At the r2SCAN+rVV10 with HSE06 band edges level, Sr3GeO(100) on a c-BN(110) substrate shows a ΔEv (Sr3GeO relative to BN) of 4.33 eV and a ΔEc (Sr3GeO relative to BN) of -0.801 eV.

At the r2SCAN+rVV10 level, TiAl(001) grown on TiN(100), fit 2 shows an interface separation energy of 3.00 J/m², a shortest film–substrate distance of 2.06 angstrom and a contact potential difference (CPD) of 1.87 eV.

At the HSE06 with spin–orbit coupling level, the junction between AlAs and AlSb0.25As0.75 on a (001) AlAs substrate shows a ΔEc (AlSb0.25As0.75 relative to AlAs) of -0.0549 eV, a ΔEv (AlAs relative to AlSb0.25As0.75) of -0.507 eV, a calculated energy gap of AlAs of 1.99 eV and a calculated energy gap of AlSb0.25As0.75 of 1.43 eV.

According to r2SCAN+rVV10 with HSE06 band edges, Al2Ge2O7(100) with a Nb(111) overlayer (remark: this method failed a lab check: a barrier's change between two metals on one substrate) has a ΦBn of 1.56 eV and a ΦBp of 4.10 eV.

According to r2SCAN+rVV10, Os(0001) on a MgWO4(010) substrate (remark: this method failed a lab check: a work of adhesion's change between two substrates) has a work of interfacial separation per unit area of 0.960 J/m², an interfacial work of adhesion (bounded above by 2γ of the metal) of 0.959 J/m² and an equilibrium contact angle of 137 degrees.

At the r2SCAN+rVV10 with HSE06 band edges level, ML MoSe2 in contact with IrO2(110) (remark: this method failed a lab check: a barrier's change between two contacts, against spectra) shows a ΦBn of 1.47 eV and a ΦBp of 0.331 eV.

According to r2SCAN+rVV10, Xe(110) grown on Cu2O(110) has an interface separation energy of 0.284 J/m², a shortest film–substrate distance of 2.67 angstrom and an interfacial dipole energy of -1.38 eV.

At the r2SCAN+rVV10 with HSE06 band edges level, P42/mnm NiF2(110) on Fm-3m KH(100) shows a ΔEv (NiF2 relative to KH) of -2.06 eV and a ΔEc (NiF2 relative to KH) of -0.581 eV.

According to r²SCAN, the a-HfO2–MgMo interface (remark: a learned potential made the glass) has a vacuum work function of the separated metal slab of 3.46 eV and a rigid work of separation of 1.85 J/m².

At the r2SCAN+rVV10 with HSE06 band edges level, PtSTe on WSSe shows a ΔEc (PtSTe relative to WSSe) of -0.430 eV.

According to r²SCAN, the a-Ta2Zr2O9–GaN interface (remark: a learned potential made the glass) has a gate dielectric density of 6.25 g cm⁻³ and an insulator ε∞ of 4.12.

At the r2SCAN+rVV10 level, P63/mmc Hf(0001) on Cmcm YSi(111) shows an interface separation energy of 2.93 J/m², a shortest film–substrate distance of 2.76 angstrom and a contact potential difference (CPD) of 0.902 eV.